DFT results

Q: What does r2SCAN+U give for Ti2VO4 in Fdd2?
A: The D_calc is 4.71 g/cm3 and the energy relative to competing phases is 49 meV atom⁻¹.

Q: What does r²SCAN give for HfZr5C5 in C2/m?
A: The D_calc is 7.41 g/cm3, the energy relative to competing phases is 51 meV atom⁻¹, the cohesive energy Ec is 7.56 eV per atom and the N(EF) is 0.32 per eV per atom.

Task: estimate the r²SCAN result for SrMg2Sb2 in P-3m1.
Answer: D_calc 4.15 g/cm3, energy relative to competing phases -119 meV atom⁻¹ and cohesive energy Ec 3.00 eV per atom
Experimentally, it has a density of 4.2 g/cm³ (Al2CaSi2 type, X-ray density).

Q: What does r2SCAN+rVV10 give for Ge3TeSe2 in P3m1?
A: The D_calc is 5.75 g/cm3, the energy relative to competing phases is 55 meV atom⁻¹ and the cohesive energy Ec is 3.48 eV per atom.